DFT results

crystal & symmetry & system & functional & remark & result & lab value \\
\hline
BaCuRh2 & R-3m & - & r²SCAN & - & shear modulus of elasticity 35 GPa; modulus of elasticity 95 GPa & - \\
(1 0 1) CaCoSi2 surface & P21/m & non-spin-polarized & r²SCAN & - & surface energy γ 1.24 J/m² & - \\
Mn2VSbO6 & Pnma & - & r2SCAN+U & - & ΔE_f -2.06 eV/atom & - \\
Ruddlesden-Popper Ba2O4Ru & - & - & r²SCAN & - & shear modulus of elasticity 58 GPa; modulus of elasticity 149 GPa & - \\
ZnSnF6 (zinc hexafluorostannate) & R-3 & - & the RPA on formation and cohesion (on r2SCAN's orbitals) & from white Sn & RPA formation energy -2.63 eV/atom & - \\
BBaS3 & P1 & - & r²SCAN & - & shear modulus of elasticity 12 GPa; modulus of elasticity 32 GPa & - \\
CaFeO(AsO4) & C2/c & - & r2SCAN+U & - & maximum on-site magnetic moment 3.83 Bohr magnetons; magnetisation μ_0M 0.00 T; lowest energy among non-FM spin configurations, referenced to FM -140 meV per magnetic atom & - \\
PS2 & P21 & - & HSE06 & - & calculated E_g^dir 2.37 eV & - \\
AuY & Cmcm & - & r²SCAN & - & net magnetic moment μ 0.00 μB per atom & - \\
BrI2Sc & C2/m & - & r2SCAN+rVV10 & - & bulk modulus 13 GPa & - \\
Ge6N8Sr & Imm2 & - & HSE06 & - & calculated bandgap 4.18 eV & - \\
KLi2Sb & Fm-3m & - & AFQMC on cohesion (against r2SCAN+rVV10) & - & AFQMC correction to the cohesive energy 0.02 eV/atom & - \\
Fe13Ge2 & C2/m & - & a learned potential, at 300 K with vibrations, on a structure that the potential relaxed and DFT didn't & - & finite-temperature volume V at room temperature (MLIP, vibrations included) 11.87 Å³/atom & - \\
(1 1 1) KS2Sb surface & C2/c & - & r2SCAN+rVV10 & - & surface energy γ 0.32 J/m² & - \\
AuNi4Sc & F-43m & - & r²SCAN & the magnetic order is undecided & maximum on-site magnetic moment 0.38 Bohr magnetons; magnetisation μ_0M 0.19 T; absolute spin polarisation at the Fermi level 61 %; lowest energy among non-FM spin configurations, referenced to FM 2 meV per magnetic atom & - \\
HfSiO4 & I41/amd & - & r2SCAN+U & - & volumetric mass density 6.95 g/cc; formation energy with respect to competing phases -40 meV per atom & density 6.97 g/cm³ (hafnon, calculated from X-ray cell, synthetic) \\